Within TPSS, TaPtNi₂Si₄ (space group Pm) (remark: doubtful: it includes the strain energy of another functional's geometry) is found to have an enthalpy of formation of -0.38 eV per atom. ZrVN₂ (space group P-6m2) was studied in SevenNet-0 (machine-learned potential), where its enthalpy of formation equals -1.22 eV per atom. Ni₂PI (space group Pmn2₁) was studied in WC (remark: doubtful: it includes the strain energy of another functional's geometry), where its enthalpy of formation equals -0.18 eV per atom. WMo₂ReS₈ (space group Cm) was studied in r²SCAN+D3(BJ), where its enthalpy of formation equals -0.88 eV per atom.